Calculated properties

compound & space group & system & theory & remark & log10 P (permeability in atoms/m/s, T = 100 °C) & log10 P (permeability in atoms/m/s, T = 400 °C) & log10 P (permeability in atoms/m/s, T = 800 °C) \\
\hline
Re & P63/mmc & H migration by the interstitial mechanism, no tunneling, in the fastest direction, along [001], under 1 bar of H2, as if the solution stayed dilute and no compound formed & r2SCAN + harmonic transition-state theory & this method missed its lab check on activation energies & 10.4 & 14.3 & 16.1 \\
cubic Ru-Al compound RuAl & Pm$\bar{3}$m, cubic & N hopping between interstitial positions, exposed to N$_{2}$ at 1 bar, extrapolated from infinite dilution, ignoring compound formation & RPBE + harmonic transition-state theory on rescaled r2SCAN geometries and vibrations & not checked against measurements & -18.5 & -2.2 & 5.5 \\